Computed values

MoZrN$_2$ (#187), W substitutional on Mo ($\mathrm{W_{Mo}}$), 12.5% W
functional: DFT-r2SCAN
unit-cell parameter a: 3.648 angstrom
unit cell dimension c: 4.451 angstrom
⟨d⟩ from the doped site to its 5 NNs: 2.099 angstrom
change in cell volume per atom: 0.053 %

VScC$_2$ (#166)
functional: DFT-PBE
unit-cell parameter a: 3.069 angstrom
unit cell dimension c: 15.41 angstrom
ρ: 4.752 g/cc
average nearest-neighbor distance: 2.150 angstrom
min. internuclear distance: 2.108 angstrom

ZnBeO$_2$ (#122), (110) facet, 4.6 Å film
functional: DFT-PBE
γ$_{surf}$: 1.04 J/m2

w-BN (P63mc), neutral N interstitial, 36-atom cell, B-rich
functional: PET-OMat-S (machine-learned potential)
defect formation energy: 10.85 eV

Heusler FeCo$_2$Ge, (110) facet, 8.0 Å film
functional: DFT-PBEsol
γ$_{surf}$: 1.88 J/m2

rhombohedral AlBiO$_3$, (11$\bar{2}$0) facet, 5.4 Å film
functional: DFT-r2SCAN
remark: doubtful: it includes the strain energy of another functional's geometry
γ$_{surf}$: 0.70 J/m2

tetragonal zirconia, P substitutional on O ($\mathrm{P_{O}}$), 1 in 16
functional: DFT-r2SCAN
total spin moment per cell: 1 μB
largest on-site spin moment: 0.288 μB

alpha-GeTe (R3m), neutral Te-on-Ge antisite, under +1.6% of biaxial strain in the (0001) plane, 32-atom cell
functional: vdW-DF
remark: doubtful
total spin moment per cell: 0.145 μB
largest on-site spin moment: 0.042 μB